Task: estimate the r2SCAN result for Si$_{3}$GeC$_{4}$ (P$\bar{4}$3m).
Answer: theoretical energy band gap 2.0 eV

Q: What does r2SCAN give for P substituting for S (site 1 of 2) in LiHS (Pmc21) (1 in 8)?
A: The theoretical maximum gap around the Fermi energy is 2.205 eV and the theoretical occupied-unoccupied gap is 1.006 eV.